Computed values

AlMoN2 in No. 164, under an applied pressure of 1.5 GPa by PBEsol => volumetric strain -0.474 %
Cd2Zn3SeTe4 in R3m, at 1.5 GPa by r²SCAN => volumetric strain -2.905 %
WS3 in P4/nmm, at 0.5 GPa by PBE+D3(BJ) => volumetric strain -2.194 %
InBNAs in No. 156, under an applied pressure of 2 GPa by rev-vdW-DF2 => volumetric strain -3.545 %